Relaxed structures from a DFT study of P on Si's site next to a vacancy of Si in SiC (F-43m); 3C polytype

They can include metastable forms, forms that only their symmetry keeps from distorting, and reference structures, such as a clean host or a free molecule. Many lattices were held, and may come from another functional. Learned potentials proposed many of the starting structures, and made any amorphous part.

A supercell with the defect (108 C, 1 P and 106 Si atoms, charge -1, net moment 2 μB), relaxed in HSE06:
215
Lattice="0 13.0701 0 -13.0701 0 0 0 0 13.0701" pbc="T T T"
Si -4.361 -0.001 -0.001
Si -2.173 2.168 0.012
Si -4.354 4.352 0.001
Si -2.177 6.535 0
Si -0.001 8.718 0.001
C -12.026 1.04 1.051
C -7.617 1.084 1.095
C -3.273 1.09 1.093
C -9.819 3.26 1.091
C -5.446 3.267 1.088
C -1.09 3.266 1.089
C -11.983 5.446 1.089
C -7.628 5.442 1.087
C -3.267 5.444 1.089
C -9.804 7.624 1.089
C -5.445 7.625 1.089
C -1.091 7.622 1.091
C -11.977 9.787 1.104
C -7.626 9.803 1.088
C -3.262 9.809 1.092
C -9.804 11.979 1.088
C -5.444 11.979 1.091
C -1.086 12.028 1.086
Si -6.535 0 2.178
Si -2.191 0.011 2.191
Si -8.716 2.173 2.167
Si -4.362 2.181 2.179
Si -0.013 2.168 2.173
Si -10.894 4.354 2.174
Si -6.538 4.355 2.175
Si -2.18 4.357 2.179
Si -8.716 6.535 2.174
Si -4.357 6.534 2.177
Si 0 6.535 2.177
Si -10.896 8.709 2.181
Si -6.538 8.714 2.176
Si -2.177 8.713 2.177
Si -13.06 10.889 2.173
Si -8.719 10.893 2.172
Si -4.358 10.892 2.178
Si -10.891 13.052 2.169
C -9.813 1.088 3.256
C -5.443 1.089 3.268
C -1.094 1.09 3.273
C -11.984 3.256 3.256
C -7.626 3.266 3.263
C -3.268 3.268 3.268
C -9.805 5.446 3.265
C -5.446 5.445 3.266
C -1.09 5.444 3.267
C -11.982 7.619 3.271
C -7.625 7.624 3.266
C -3.267 7.624 3.267
C -9.803 9.801 3.268
C -5.446 9.802 3.267
C -1.092 9.809 3.262
C -11.982 11.979 3.268
C -7.625 11.979 3.266
C -3.269 11.98 3.269
Si -4.356 0.001 4.356
Si 0.001 -0.001 4.361
Si -10.893 2.175 4.355
Si -6.536 2.179 4.353
Si -2.179 2.181 4.362
Si -8.714 4.356 4.352
Si -4.357 4.358 4.357
Si -0.001 4.352 4.354
Si -10.892 6.534 4.355
Si -6.536 6.536 4.356
Si -2.178 6.534 4.357
Si -13.069 8.715 4.354
Si -8.714 8.714 4.356
Si -4.357 8.713 4.357
Si -10.89 10.89 4.359
Si -6.537 10.892 4.356
Si -2.178 10.892 4.358
Si -8.717 13.068 4.352
C -11.98 1.089 5.445
C -7.623 1.091 5.438
C -3.269 1.089 5.443
C -9.802 3.27 5.439
C -5.444 3.268 5.444
C -1.088 3.267 5.446
C -11.981 5.446 5.44
C -7.624 5.446 5.443
C -3.266 5.445 5.446
C -9.803 7.622 5.442
C -5.445 7.624 5.445
C -1.09 7.625 5.445
C -11.983 9.801 5.443
C -7.624 9.802 5.445
C -3.267 9.802 5.446
C -9.803 11.982 5.445
C -5.44 11.98 5.44
C -1.091 11.979 5.444
Si -10.89 0.001 6.542
Si -6.53 0 6.53
Si -2.178 0 6.535
Si -13.066 2.177 6.542
Si -8.713 2.179 6.532
Si -4.353 2.179 6.536
Si -10.891 4.36 6.531
Si -6.534 4.358 6.534
Si -2.175 4.355 6.538
Si -13.069 6.535 6.538
Si -8.713 6.538 6.535
Si -4.356 6.536 6.536
Si -10.891 8.714 6.536
Si -6.536 8.715 6.536
Si -2.176 8.714 6.538
Si -13.067 10.894 6.538
Si -8.714 10.895 6.542
Si -4.356 10.892 6.537
C -9.794 1.096 7.613
C -5.438 1.091 7.623
C -1.095 1.084 7.617
C -11.973 3.279 7.611
C -7.621 3.27 7.62
C -3.263 3.266 7.626
C -5.443 5.446 7.624
C -1.087 5.442 7.628
C -9.801 5.45 7.621
C -11.983 7.628 7.629
C -7.624 7.626 7.624
C -3.266 7.624 7.625
C -9.808 9.798 7.618
C -5.445 9.802 7.624
C -1.088 9.803 7.625
C -11.982 11.978 7.619
C -7.609 11.988 7.609
C -3.266 11.979 7.625
Si -8.719 0.005 8.718
Si -10.882 2.17 8.716
Si -6.532 2.179 8.713
Si -2.167 2.173 8.716
Si -13.064 4.345 8.718
Si -8.712 4.358 8.712
Si -4.352 4.356 8.714
Si -10.891 6.538 8.716
Si -6.535 6.537 8.712
Si -2.174 6.535 8.716
Si -13.066 8.728 8.727
Si -8.716 8.723 8.716
Si -4.357 8.714 8.714
Si -10.89 10.917 8.733
Si -6.542 10.895 8.713
Si -2.172 10.893 8.719
Si -13.05 13.067 8.725
Si -4.353 13.069 8.717
C -12.054 1.181 9.698
C -9.704 11.911 9.704
C -7.614 1.096 9.794
C -3.256 1.088 9.813
C -9.795 3.273 9.795
C -5.439 3.27 9.802
C -1.091 3.26 9.819
C -11.98 5.444 9.804
C -7.622 5.45 9.801
C -3.265 5.446 9.805
C -9.805 7.629 9.805
C -5.443 7.622 9.803
C -1.089 7.624 9.804
C -11.985 9.823 9.82
C -7.618 9.798 9.808
C -3.268 9.801 9.802
C -5.445 11.982 9.803
C -1.087 11.979 9.804
Si -6.542 0.001 10.89
Si -13.032 2.15 10.894
Si -8.716 2.17 10.881
Si -4.355 2.175 10.893
Si -10.887 4.349 10.887
Si -6.531 4.36 10.891
Si -2.174 4.354 10.893
Si -13.067 6.536 10.893
Si -8.716 6.538 10.891
Si -4.355 6.534 10.892
Si -10.895 8.731 10.895
Si -6.536 8.714 10.891
Si -2.181 8.709 10.896
Si -13.06 10.929 10.932
Si -8.734 10.917 10.89
Si -4.359 10.89 10.89
Si -2.169 13.052 10.891
C -1.051 1.04 12.026
C -5.445 1.089 11.98
C -11.982 3.267 11.982
C -7.612 3.279 11.973
C -3.257 3.256 11.984
C -9.804 5.444 11.98
C -5.44 5.446 11.981
C -1.089 5.446 11.983
C -11.981 7.626 11.981
C -7.629 7.628 11.982
C -3.271 7.619 11.982
C -9.82 9.823 11.985
C -5.444 9.801 11.983
C -1.105 9.787 11.977
C -7.619 11.978 11.982
C -3.268 11.979 11.982
C -9.698 1.181 12.054
C -12.119 11.945 12.119
Si -10.894 2.151 13.032
P -13.05 13.016 13.05
Si -6.542 2.177 13.066
Si -8.718 4.345 13.063
Si -13.067 4.355 13.067
Si -10.893 6.536 13.067
Si -6.539 6.535 13.068
Si -8.728 8.728 13.066
Si -4.354 8.715 13.069
Si -10.932 10.929 13.06
Si -6.538 10.894 13.067
Si -2.173 10.889 13.06
Si -8.725 13.067 13.05
